Computed values

Mg2La3In in C2/m, Hg substituting for In, 1 in 4 | r2SCAN | DOS within ~0.4 eV of EF 0.937 states/eV per atom
ScMo2Al4 in I4/mmm | PBEsol+DMFT | largest lasting magnetic moment of any d shell in the paramagnetic regime 0.104 μ_B | maximum short-time (τ = 0) d-shell moment 1.742 μ_B | quasiparticle mass renormalisation 1.093
NbCu2 intermetallic, (110)-oriented film, ~10 Å slab cut parallel to {100} of the cubic parent structure, with Co occupying the outermost Cu sites | r2SCAN | DOS within ~0.2 eV of EF 0.864 states/eV per atom
Ba2HgAsBi in Cmc21 | SevenNet-l3i5+D3(BJ) (machine-learned potential) | atomic volume 35 Å^3/atom
Ta2NbW2Mo4 intermetallic in C2/m | PBEsol | DOS within ~0.2 eV of EF 0.439 states/eV per atom
TiPtPdAu intermetallic in I-4m2, (100)-oriented surface, 7.9 Å thick film | LDA | DOS within ~0.2 eV of EF 0.974 states/eV per atom
Ti2ZnN in P63/mmc, (10-10) surface, 10.3 Å film | PET-MAD-S 1.6 (machine-learned potential) | surface formation energy 2.5 J m⁻²
delafossite CuAlO2 in R-3m, mercury-for-aluminum substitution (HgAl), on 1 of 7 sublattice sites | r2SCAN | lattice constant a 2.941 Å | c lattice constant 16.95 Å | average distance from the impurity site to the 6 nearest atoms 2.267 Å | volume change per atom 6.912 %
tetragonal YSi2, silver-for-silicon substitution (AgSi), 25% Ag-doped | r2SCAN | c lattice constant 14.28 Å | average distance from the impurity site to the 3 nearest atoms 2.408 Å | volume change per atom 3.550 %
corundum-type In2O3 in R-3c, (0001) surface, 4.9 Å film | WC | valence band maximum below the vacuum level 5.8 eV; vs experimental value: In2O3 (Ia-3): ionisation energy 8.15 eV
Ca2Au3InGa4 intermetallic in P-4m2, zinc-for-indium substitution (ZnIn), on 1 of 4 sublattice sites | r2SCAN | DOS within ~0.4 eV of EF 0.374 states/eV per atom
Zn4STe3 in I-42m, Cl substituting for S, 1 in 4 | r2SCAN | calculated width of the largest electronic gap close to EF 1.691 eV | calculated electronic gap between occupied and empty levels 0.000 eV